PET-OMat-S+D3(BJ) (machine-learned potential) predicts that Ge3N8Zr3 [R3] has a C44 of 55.33 GPa, a ν (Hill average) of 0.139, a polycrystalline longitudinal sound velocity of 4.805 km/s, a transverse sound velocity vt of the polycrystalline aggregate of 3.111 km/s and a Debye temperature from elastic constants of 435.9 K.